Simulation summary

| Compound | Space group | Theory | Theoretical direct band gap [eV] |
|---|---|---|---|
| sanguite (potassium copper trichloride) | #14 | HSE06 | 3.00 |